Computed values

Formula  Symmetry  Case  Method  Remark  ΔH_f (E_F = E_VBM + E_g/2) [eV]
orthorhombic barium strontium oxide (Ba₂SrO₃)  Immm  O interstitial, defect formation energy minimized over growth conditions  r2SCAN with HSE06 band edges  further charges may be stable  0.75
monoclinic calcium vanadium oxide (CaV₂O₆)  C2/m  interstitial H, defect formation energy minimized over growth conditions  r2SCAN with HSE06 band edges  -  -0.30
cubic rubidium protactinium sulfide (RbPaS₃)  Pm-3m  Pa vacancy, defect formation energy minimized over growth conditions  r2SCAN+rVV10 with HSE06 band edges  -  2.63
orthorhombic calcium tin arsenide (Ca₅Sn₂As₆)  Pbam  Sn interstitial, defect formation energy minimized over growth conditions  r2SCAN+rVV10 with HSE06 band edges  -  2.58
tetragonal Ag1 As1 In2 S2  I-4m2  In-on-Ag antisite, defect formation energy minimized over growth conditions  r2SCAN+rVV10 with HSE06 band edges  further charges may be stable  -0.22
zircon-type HfSiO₄  -  Hf vacancy, defect formation energy minimized over growth conditions  r2SCAN with HSE06 band edges  -  3.45
monoclinic NaSbS₂  -  Ni on the Sb site, defect formation energy minimized over growth conditions  r2SCAN with HSE06 band edges  -  0.26
Cd2Si2AsP3  C2  As on P's site, site 4c at 0.25 0.24 0.3, in the growth that favours it most  r2SCAN with HSE06 band edges  -  0.03
triclinic cesium lithium titanium oxide (Cs₃LiTi₇O₁₆)  P1  N on the O site, 1a site at x = 0.45, y = 0.33, z = 0.58, growth conditions giving the lowest defect formation energy  r2SCAN with HSE06 band edges  further charges may be stable  1.78
monoclinic As1 In1 Li4 O6  C2  In-on-Li antisite, 2a site at x = 0, y = 0.67, z = 0, growth conditions giving the lowest defect formation energy  r2SCAN with HSE06 band edges  further charges may be stable  0.39
Al2O3  Pbcn  interstitial Li, in the growth that favours it most  r2SCAN with HSE06 band edges  further charges may be stable  4.60
B-Ta2O5  C2/c  C on Ta's site, in the growth that favours it most  r2SCAN with HSE06 band edges  -  2.11
tetragonal Ag1 Cu1 Sn1 Te4 Zn1  I-4  Zn-on-Cu antisite, defect formation energy minimized over growth conditions  r2SCAN+rVV10 with HSE06 band edges  -  0.37
tetragonal Ag4 O4 Si1  P4₂/n  Sr on the Ag site, at the chemical potentials of the host's decomposition phases  r2SCAN with HSE06 band edges  further charges may be stable  2.04
3C-SiC  F-43m  interstitial Zn, in the growth that favours it most  r2SCAN with HSE06 band edges  further charges may be stable  5.46
stannite-type Cu₂HgSiTe₄  -  Sm on the Hg site, defect formation energy minimized over growth conditions  r2SCAN+rVV10 with HSE06 band edges  -  1.74
orthorhombic gallium aluminum antimonide (GaAl₄Sb₅)  Imm2  Si on the Al site, 4d site at (0, 0.4, 0.0), at the chemical potential limit giving the lowest defect formation energy  r2SCAN+rVV10 with HSE06 band edges  further charges may be stable  0.88
scheelite ScVO₄  -  O interstitial, defect formation energy minimized over growth conditions  r2SCAN with HSE06 band edges  -  3.21
tetragonal As1 Cu1 Ga2 Se2  I-4m2  Si on the Ga site, defect formation energy minimized over growth conditions  r2SCAN with HSE06 band edges  -  0.51
monoclinic Ge1 S3 Sn1  P2₁/c  interstitial H, defect formation energy minimized over growth conditions  r2SCAN+rVV10 with HSE06 band edges  -  1.51
orthorhombic Cd1 Mg2 S2 Se1  Cmc2₁  N on the S site, defect formation energy minimized over growth conditions  r2SCAN+rVV10 with HSE06 band edges  -  2.07
NaCl-type SrTe  -  Te interstitial, defect formation energy minimized over growth conditions  r2SCAN+rVV10 with HSE06 band edges  -  2.12
triclinic Br1 Mo1 Nd1 O4  P-1  Br vacancy, 2i site at (0.24, 0.03, 0.48), under the growth conditions most favorable for the defect  r2SCAN with HSE06 band edges  further charges may be stable  0.23
triclinic O8 P2 Sr1 Zr1  P-1  F on the O site, 2i site at (0.31, 0.9, 0.58), under the growth conditions most favorable for the defect  r2SCAN with HSE06 band edges  -  0.83